DFT results

compound & space group & system & theory & remark & result \\
\hline
Si$_2$GeSn & P$\bar{6}$m2, no. 187 & neutral Si vacancy defect (next to 4 Si), 32 atoms per supercell & r2SCAN & - & density of states within about 0.4 eV of the Fermi level 0.164 states/eV per atom \\
K2Ag8Te3Se3 & Pmm2 & La substituting for K (19-fold site), 1 in 4 & WC & doubtful: it includes the strain energy of another functional's geometry & substitution energy -2.1 eV \\